Calculated properties

[transition-state theory on optB88-vdW//r2SCAN+rVV10] amorphous HfO2 surface bearing 6.7 OH groups per nm², reaction [C3H7O]* + Hf(NMe2)4 → NMe2* + [C3H7O]Hf(NMe2)3 (Hf(NMe2)4 = tetrakis(dimethylamido)hafnium) at a full inhibitor layer of isopropanol (bound by iPrOH + OH* → C3H7O* + H2O; 5.0 per nm²), less one molecule per cell,, 1.19 nm² supercell, gas pressure 10 Pa (remark: not checked against measurements; an unconfirmed saddle; one patch of a glass that a learned potential made; with estimated vibrations): log10 of the rate constant of the reaction from the adsorbed state in s⁻¹ (250 °C) = -21.9
[transition-state theory on rev-vdW-DF2//r2SCAN+rVV10] clean TiN(100) surface, bis(ethylcyclopentadienyl)ruthenium adsorbed on a full inhibitor layer of phenylphosphonic acid (bound by PhPO3H2 → PC6H6O3* + ½ H2; 4.5 per nm²), less one molecule per cell,, 1.78 nm² supercell, gas pressure 10 Pa (remark: not checked against measurements; with estimated vibrations): log10 of the equilibrium fractional coverage by the intact molecule, ignoring reactions (250 °C) = -9.3
[r2SCAN+rVV10] ruthenium (0001) surface with an ordered (2×2) oxygen adlayer in hcp hollows at 1/4 monolayer coverage, reaction [C6H6N]* + MoCl5 → Cl* + [C6H6N]MoCl4* at a full inhibitor layer of aniline (bound by aniline → C6H6N* + ½ H2; 4.0 per nm²), supercell area of 1.76 nm² (remark: not checked against measurements; an unconfirmed saddle; the adsorbed precursor is ionized, so this holds only at about one per cell): activation barrier (from the adsorbed state) = 2.26 eV
[transition-state theory on r2SCAN+rVV10] bare W(110) surface, reaction Ru(tmm)(CO)3 → C7H5O3Ru* + H* (by C-H scission; Ru(tmm)(CO)3 = tricarbonyl(trimethylenemethane)ruthenium) at a full inhibitor layer of ethanol (bound by EtOH → C2H5O* + ½ H2; 6.7 per nm²), 1.48 nm² supercell, gas pressure 10 Pa (remark: not checked against measurements; from a constrained structure, not a true saddle; the inhibitors move aside, over an unknown barrier; the top may be a constrained point on the way into the layer; with estimated vibrations): Arrhenius activation energy of the reaction from the adsorbed state (250 °C) = 2.72 eV, log10 of the prefactor of the reaction from the adsorbed state in s⁻¹ (250 °C) = 10.3, log10 of the rate constant of the reaction from the adsorbed state in s⁻¹ (250 °C) = -15.8, log10 of the reverse rate constant in s⁻¹ (250 °C) = 1.9, log10 of the reaction probability per collision (250 °C) = -30.5
[transition-state theory on rev-vdW-DF2//r2SCAN+rVV10] amorphous SiO2 surface bearing 4.1 OH groups per nm², reaction [C2H3O2]* + Mo(MeCp)(CO)2(NO) → [C2H3O2]Mo(MeCp)(CO)(NO)* + CO (Mo(MeCp)(CO)2(NO) = dicarbonyl(methylcyclopentadienyl)(nitrosyl)molybdenum) at a full inhibitor layer of acetic acid (bound by AcOH + OH* → C2H3O2* + H2O; 3.4 per nm²), 1.45 nm² supercell, gas pressure 10 Pa (remark: not checked against measurements; from a constrained structure, not a true saddle; one patch of a glass that a learned potential made; the slab has a lower form; with estimated vibrations): log10 of the net rate per site in s⁻¹, ignoring competing reactions (150 °C) = -13.3, log10 of the net rate per site in s⁻¹, ignoring competing reactions (250 °C) = -11.0, log10 of the net rate per site in s⁻¹, ignoring competing reactions (350 °C) = -9.4